1. amorphous SiO2 structure of typical density obtained via bond-switching moves, reaction Si-O + NH3 → Si-NH2 + H-O of one molecule with one Si-O bond, scission of a representative 1.61 Å bond, with 4 O around the attacked silicon and 2 Si subtending 146° at the leaving oxygen: rev-vdW-DF2 on r2SCAN+rVV10 geometries (remark: barely checked against measurements; the glass is a bond-switching model; probably about 0.2 eV too low, to judge by coupled cluster on molecules) barrier height ΔE‡ relative to the infinitely separated molecule and glass 1.83 eV